Computed values

compound & space group & method & main component V$_{zz}$ of the EFG tensor at Au [×10²¹ V/m²] & η$_{Q}$(Au) & Au quadrupolar coupling constant C$_{Q}$ (absolute value) [MHz] & max. NQR freq. (Au) [MHz] \\
\hline
tetragonal Sr$_{8}$AuSb$_{5}$ & I$\bar{4}$, No. 82 & r2SCAN+rVV10 & -3.26 & 0.00 & 43.1 & 21.6 \\